First-principles data

LAK on r2SCAN geometries run on low-density amorphous InGaZnO4 (5.53 g/cm³), O atom (bonded to 2 In, 1 Ga and 1 Zn; 3.34 Å from the defect) at interstitial H (charge -1; as a hydroxyl; nearest metals In at 2.6 Å, Ga at 2.6 Å, Ga at 3.1 Å, In at 3.3 Å and Ga at 3.4 Å) (remark: such values missed their lab check; a learned potential made the glass; metals trap two of the electrons, and in HSE06 such forms are almost never as stable as charge +1; the sign means little, as η is near 1) finished: ¹⁷O quadrupole coupling constant (C_Q) = -2.53 MHz